Simulation summary

baddeleyite (zirconium dioxide), Cl–Ta defect pair (ClO–TaZr), net charge +1, electron spin 1/2, host O site with 3 bonds to Zr averaging 2.09 Å, symmetry close to C1 by DD-PBE0 on HSE06 geometries -> total spin population on the Cl atoms 0.03 electrons, total spin population on the O atoms 0.25 electrons, total spin population on the Ta atoms 0.62 electrons, total spin population on the Zr atoms 0.10 electrons
the third transition state in the aqueous cleavage of the Si-N bond of SiF3-N(SiH3)2 (a cluster model of silicon nitride) by acetic acid, 3 further explicit waters, etchant at 1 mol/L, associative path; at this point: 2 H transfers by ωB97M-V/SMD//B3LYP-D4 -> Si-N WBO (bond to leaving group) 0.60, IAO charge on the central Si atom 1.97 e, IAO charge on the leaving N -1.25 e